Calculated properties

Ir3 Pt1 (space group P4/mmm) / BEEF-vdW / average DOS within approximately ±0.4 eV of the Fermi level: 1.163 states/eV per atom
Ta3Rh (space group Pm-3n) / OFR2 / average DOS within approximately ±0.4 eV of the Fermi level: 0.646 states/eV per atom
CaIrPtSi2 (space group P4/nmm), neutral Si interstitial, 30-atom cell / r²SCAN+D3(BJ)+SOC / average DOS within approximately ±0.4 eV of the Fermi level: 0.296 states/eV per atom
Ca1 Cu1 Mg1 (space group P4/nmm) / BEEF-vdW / average DOS within approximately ±0.4 eV of the Fermi level: 0.590 states/eV per atom / Voigt–Reuss–Hill shear modulus: 19.72 GPa / VRH Young's modulus: 50.04 GPa / single-crystal elastic constant C11: 55.73 GPa / single-crystal elastic constant C12: 27.03 GPa / single-crystal elastic constant C13: 25.85 GPa
La1 Rh6 Se8 (space group R3̄) / r²SCAN+SOC / average DOS within approximately ±0.4 eV of the Fermi level: 0.426 states/eV per atom
Hf6CoP2 (space group P31m), Ta substituting for Hf (14-fold site), 1 in 18 / LDA / average DOS within approximately ±0.4 eV of the Fermi level: 0.721 states/eV per atom
Ga3 Zn1 Zr2 (space group R3̄m), neutral Zr monovacancy, 24-site supercell / HSE06 / average DOS within approximately ±0.4 eV of the Fermi level: 0.338 states/eV per atom
Co2 P4 Sr1 (space group I4/mmm) / LDA / average DOS within approximately ±0.4 eV of the Fermi level: 0.548 states/eV per atom
MoSiC2 (space group P1) / OFR2 / average DOS within approximately ±0.4 eV of the Fermi level: 0.375 states/eV per atom
MgVRuCo (space group F-43m), neutral Mg vacancy, 32-atom cell / PBEsol / average DOS within approximately ±0.4 eV of the Fermi level: 0.591 states/eV per atom
Pt1 S6 V2, W atom occupying a vanadium lattice site in a sheet, substitution level 1/6 / optB86b-vdW / average DOS within approximately ±0.4 eV of the Fermi level: 0.295 states/eV per atom
LaFe2 (space group Fd-3m), neutral O interstitial, 24-atom cell / r2SCAN / average DOS within approximately ±0.4 eV of the Fermi level: 0.820 states/eV per atom / spin polarization around the Fermi energy: -37.58 % / largest local spin magnetic moment μ_spin: 2.422 μB
Al1 C2 Cr4 In1 (space group P6̄m2) / HSEsol (remark: doubtful: a missing or small moment may come from starting with too little spin, or none) / average DOS within approximately ±0.4 eV of the Fermi level: 0.390 states/eV per atom
Ca2 Ge1 Si1 Zn2 (space group P6̄m2), neutral Zn monovacancy (next to 3 Si), 24-site supercell / r2SCAN / average DOS within approximately ±0.4 eV of the Fermi level: 0.234 states/eV per atom
Au2 Rh1 Y1 (space group P4/mmm), neutral B interstitial defect, 32-site supercell / HSE06 (remark: doubtful) / average DOS within approximately ±0.4 eV of the Fermi level: 0.265 states/eV per atom
CaNiSb2 (space group P4/nmm), neutral Ca vacancy, 32-atom cell / LDA / average DOS within approximately ±0.4 eV of the Fermi level: 0.589 states/eV per atom
Rh2Al5 (space group P63/mmc), Si substituting for Al (next to 8 Al and 4 Rh), 1 in 20 / HLE17 / average DOS within approximately ±0.4 eV of the Fermi level: 0.227 states/eV per atom
N1 Ta1 Ti3 (space group Pm3̄m), S atom occupying a N lattice site, substitution level 1/8 / PBEsol / average DOS within approximately ±0.4 eV of the Fermi level: 0.671 states/eV per atom
Ca5 Pb3 (space group P6₃/mcm), Ga atom occupying a Pb lattice site, substitution level 1/12 / HSE12s / average DOS within approximately ±0.4 eV of the Fermi level: 0.470 states/eV per atom
Au1 Zr1 (space group P4/nmm), Pd atom occupying an Au lattice site, substitution level 1/16 / HSE06 / average DOS within approximately ±0.4 eV of the Fermi level: 0.430 states/eV per atom
In3 O2 Y9 (space group P3̄m1) / vdW-DF-cx / average DOS within approximately ±0.4 eV of the Fermi level: 0.789 states/eV per atom
Cu1 Mg3 Y2 (space group R3̄m), Fe atom occupying a Cu lattice site, substitution level 1/4 / r2SCAN / average DOS within approximately ±0.4 eV of the Fermi level: 0.849 states/eV per atom / spin polarization around the Fermi energy: -7.77 % / largest local spin magnetic moment μ_spin: 3.183 μB
ZrTiSe4 (space group P2/m), Bi substituting for Se (next to 2 Ti and 1 Zr), 6.25% Bi / rVV10 / average DOS within approximately ±0.4 eV of the Fermi level: 0.433 states/eV per atom
Sn5 Te7 (space group P3̄m1), Br atom occupying a Te lattice site (site 1 of 4), substitution level 1/21 / HSE12s / average DOS within approximately ±0.4 eV of the Fermi level: 0.453 states/eV per atom